Calculated properties

According to r²SCAN+rVV10, PtTe2 (Cmcm) has an elastic constant (C11) of 181 GPa, an elastic constant (C12) of 58.5 GPa, an elastic constant (C13) of 26.3 GPa, an elastic constant (C22) of 77.3 GPa, an elastic constant (C23) of 26.0 GPa and an elastic constant (C33) of 179 GPa.